Calculated properties

compound & system & theory & remark & energy relative to the polar o-phase (Pca2_1) [meV per formula unit] \\
\hline
t-phase HfO$_{2}$ (space group P42/nmc) with 9.38 cation% Sc and 9.38 cation% V & stress-free, one quasi-random Hf26Sc3V3O64 cell & GGA-PBEsol & the same calculation in r2SCAN+rVV10 missed its lab check; the tetragonal cell is distorted, and is tetragonal only on average & -1.1 \\
Si/Ti co-substituted HfO$_{2}$ (monoclinic, P21/c) with cation fractions of 6.25% and 6.25%, respectively & stress-free, one quasi-random Hf28Si2Ti2O64 cell & r2SCAN meta-GGA & not checked against measurements; the polar phase is strongly distorted; a more distorted form of the stress-free monoclinic phase is lower & -38.7 \\